Computed values

Calculations on the band of the antisymmetric Si-H stretch of SiH3 bonded to Si (one mode per cell) at the reacting site after the step Si2H6(g) → SiH3* + SiH3* (at two bonded surface atoms (bare Si and bare Ge)) on otherwise hydrogen-terminated Si(110) surface (cell area 1.3 nm²) with DFT-PBEsol (remark: not checked against measurements; the product may have lower forms) yield an infrared intensity (per cell, field normal to the surface) of 6.2 km/mol.

With r2SCAN+rVV10, we obtain for a Cl atom (in Cl3Si; bonded to Si; one of 3 alike) of reacted SiCl4 (split into Cl3Si (on Ge) and Cl (on Si)) on p(2×2) asymmetric-dimer phase of clean Si0.5Ge0.5(100) (adsorbed at a surface density of 0.82 × 10¹⁴ per cm²) (remark: one random arrangement of the alloy; other products may be lower) a bond length Cl-Si of 2.04 Å and a height above the adsorbate-free surface's top heavy atom of 2.6 Å.

Calculations on Co(CH2CHCH2)(CO)3 on Co/Si-terminated CoSi(100) with 2.6 preadsorbed CH2CHCH2 per nm² (surface cell area 1.56 nm²) with r2SCAN+rVV10//rev-vdW-DF2 (remark: the same calculation in rev-vdW-DF2 missed its lab check on clean surfaces; the slab's lower magnetic state isn't used) yield an adsorption energy (negative if bound) of -1.93 eV.

With r2SCAN on HSE06 geometries, we obtain for a substitutional Sr impurity at the Zr site neighboring a substitutional Cl impurity at the O site in monoclinic zirconia (P21/c) (charge -2, spin 1/2, on the O site with 3 Zr at a mean 2.09 Å, about C1 symmetry, nucleus: O with 4 Zr at 2.11 to 2.40 Å, 2.14 Å from the atom with the most spin) a quadrupole coupling eQVzz/h of ¹⁷O of 0.61 MHz and a net spin on the atom (in its Voronoi cell) of 0.063 electrons.

With harmonic transition-state theory on RPBE//rev-vdW-DF2, we obtain for the reaction Si2H6* + Br* → SiH3SiH2* + HBr* on Si-terminated HfSi(210) (axes b < c < a) (remark: an adsorbate has partly split) a log10 of the forward rate constant in s⁻¹ (200 °C, per site at unit coverages) of -5.2, a log10 of the forward rate constant in s⁻¹ (300 °C, per site at unit coverages) of -2.0, a log10 of the forward rate constant in s⁻¹ (400 °C, per site at unit coverages) of 0.3 and a log10 of the backward rate constant in s⁻¹ (300 °C, per site at unit coverages) of 8.3.

With HSE06 on r2SCAN geometries, we obtain for an O atom (bonded to 4 In; 3.93 Å from the defect) at an O vacancy with one H 2.6 Å away (charge -1; as H on metal; the missing O was bonded to 3 In and 1 Zn; the metals nearest to the vacant site are In at 1.8 Å, Zn at 2.3 Å, In at 2.3 Å, In at 2.6 Å and Zn at 2.8 Å) in non-crystalline In–Ga–Zn oxide with [In]:[Ga]:[Zn] = 2:1:3 (remark: such values missed their lab check; a learned potential made the glass; it may ionize in a larger cell; metals trap two of the electrons, and in HSE06 such forms are almost never as stable as charge +1) a quadrupole coupling C_Q of ¹⁷O of -2.52 MHz.

With HSE06-D3(BJ)//r2SCAN+rVV10, we obtain for the reaction Al(OiPr)2* + F* → Al vacancy + AlF(OiPr)2(g) at a top Al atom (originally bonded to 3 O and 3 F) on surface-fluorinated α-Al2O3(0001), 15.3 F nm⁻² (1.37 nm² surface cell) (remark: not checked against measurements; a state may be metastable) a desorption energy of the etch product of 4.48 eV.

Calculations on a surface Ti atom (bonded to 5 O, and to Cl of the adsorbate; 0.8 Å below the adsorbate-free surface's top heavy atom; one of 3 alike) beside intact adsorbed HfCl4 on pristine (101) facet of anatase TiO2 (adsorbed at a surface density of 0.86 × 10¹⁴ per cm²) with r2SCAN ΔSCF on r2SCAN+rVV10 geometries (remark: its lab check passed, but had no case like this; less sure, as electrons probably drifted into a level that the hole pulls down; less sure for a transition metal in a compound) yield a core-level Ti 2p3/2 binding-energy shift (relative to the substrate's own line) of -0.02 eV and a final-state (screening) part of the Ti 2p3/2 shift (relative to the substrate's own line) of -0.01 eV.

Calculations on an O atom (bonded to C and Al, and to Hf of the surface) of intact adsorbed AlMe2(OiPr) on clean monoclinic HfO2(-111) surface (adsorbed at a surface density of 0.76 × 10¹⁴ per cm²) with HSE06 ΔSCF on r2SCAN+rVV10 geometries (remark: not checked against measurements) yield a core-level O 1s binding-energy shift (relative to O bonded to C and Al in gaseous AlMe2(OiPr)) of 0.18 eV.

Calculations on a Ga atom (bonded to 5 O; 3.89 Å from the defect) at an O vacancy holding two H (charge 0; as two H on metals; the missing O was bonded to 2 Ga and 1 Zn; nearest metals Ga at 1.8 Å, Ga at 1.9 Å, Zn at 2.4 Å, Zn at 2.6 Å and Ga at 3.4 Å) in amorphous Ga-Zn oxide (Ga:Zn = 1:1) with HSE06 on r2SCAN geometries (remark: such values missed their lab check; a learned potential made the glass; includes a lasting rearrangement of the glass) yield a quadrupole coupling C_Q of ⁷¹Ga of -25.9 MHz.

Calculations on a loss peak (mostly the O-H stretch of weakly hydrogen-bonded OH bonded to Si) in the infrared difference spectrum (after less before, reacting groups only, field normal to the surface, 20 cm-1 line width) of the step O-MoCl4* + N2H4 → O-MoCl3(NHNH2)* + HCl (earlier: MoCl5 binds at O-H and loses Cl as HCl) on (101)-oriented alpha-cristobalite SiO2 with 4.9 Q3 Si-OH surface sites per nm² (cell area 1.6 nm²) with r2SCAN+rVV10 (remark: such values missed their lab check in r2SCAN+rVV10; the product may have lower forms) yield a harmonic wavenumber of 3677 cm-1.

Calculations on an isolated AlN(10-10) slab of 6 cation planes built from the P6_3mc wurtzite phase (p(3×2), clean surfaces, 1 Sc on Al sites per 92 Å², dopants in the top cation layer) with r2SCAN+rVV10 (remark: not checked against measurements) yield a mean change on doping in the bond vectors of cation layer 1 (counted from the face near the dopants) of 0.07 Å, a mean change on doping in the bond vectors of cation layer 2 (counted from the face near the dopants) of 0.02 Å, a mean change on doping in the bond vectors of cation layer 3 (counted from the face near the dopants) of 0.00 Å, a mean change on doping in the bond vectors of cation layer 4 (counted from the face near the dopants) of 0.00 Å, a mean change on doping in the bond vectors of cation layer 5 (counted from the face near the dopants) of 0.00 Å and a mean change on doping in the bond vectors of cation layer 6 (counted from the face near the dopants) of 0.00 Å.

Calculations on Mn diffusion along the Σ13 (510)[001] symmetric tilt grain boundary in fcc Cu with DFT-PBEsol (remark: the same calculation in r2SCAN missed its lab check) yield an energy of the substitutional Mn above the most stable state of Mn there of 0.00 eV, an energy of the pair of substitutional Mn and a vacancy on Cu sites above the most stable state of Mn there of 0.33 eV and an energy of the Mn interstitial or interstitialcy above the most stable state of Mn there of 0.36 eV.

Calculations on cobalt (P63/mmc) (under uniaxial strain perpendicular to (10-10), in-plane lattice parameters fixed) with DFT-PBEsol yield a true tensile stress (at 1.2% tensile strain) of 4.73 GPa, a true tensile stress (at 3% tensile strain) of 11.0 GPa, a true tensile stress (at 6% tensile strain) of 19.5 GPa, a true tensile stress (at 9% tensile strain) of 26.1 GPa and a true tensile stress (at 12% tensile strain) of 30.8 GPa.

With DFT (r2SCAN), we obtain for the defect pair of aluminum and off-center chlorine, each replacing one ruthenium atom, in ruthenium (P63/mmc) (supercell of 96 sites, pair distance 3.15 Å, ideal sites 2.65 Å apart, no shared host neighbours, Cl with 4 neighbouring Ru) a change in the relaxation volume on pairing of -0.4 Å³, a largest displacement of a host atom of 0.08 Å, a Bader charge of Al of 1.90 e, a shortest Al-Ru distance of 2.67 Å, a displacement of Al off the lattice site of 0.01 Å and a Bader charge of Cl of -0.50 e.

Calculations on the etch step NF3(g) → F (on 1 Ni) + NF2 (on 1 Ni) (NF3 breaking its N-F bond) on bare NiO(100) (1.38 nm² cell) with transition-state theory on RPBE//r2SCAN+rVV10 (remark: not checked against measurements; a spin crossing wasn't calculated; no Hubbard U) yield a log10 of the rate of crossing the barrier in s⁻¹ (from the gas at 1 Torr, per free site, 25 °C) of -5.9, a log10 of the rate of crossing the barrier in s⁻¹ (from the gas at 1 Torr, per free site, 250 °C) of -2.5 and a log10 of the rate of crossing the barrier in s⁻¹ (from the gas at 1 Torr, per free site, 600 °C) of -0.5.